DFT results

NbSe2, two-dimensional crystal, +1% in-plane uniaxial strain perpendicular to the shortest lattice vector / MACE-MPA-0 (machine-learned potential) (remark: without LO-TO splitting) / highest zone-center phonon 288 cm-1
rhombohedral AgLiO6Ta2 (R3, #146) / MACE-MPA-0 (machine-learned potential) (remark: without LO-TO splitting) / highest zone-center phonon 889 cm-1